Calculated properties

When the (010) surface of YRhGa in Pnma (6.4 Å film) is calculated with PBEsol, the vacuum work function is 3.64 eV.
When a (0 1 0)-oriented monoclinic Bi2AsS2 surface in C2/m, #12 (8.1 Å thick) is calculated with HISS (remark: doubtful: the gap is so narrow that the bands may be crossed or inverted), the calculated direct band gap is 0.079 eV.